| Crystal | Space group | System | Method | Result |
|---|---|---|---|---|
| BaCu3InS4 | Ama2 | point defect Zn_In, 1 in 4 | PBEsol | substitutional energy -0.1 eV |
| Rh5PtAl6 | Cmmm | neutral Rh vacancy (site 3 of 3), 36-atom cell | LDA | DOS within ~0.4 eV of EF 0.320 states/eV per atom |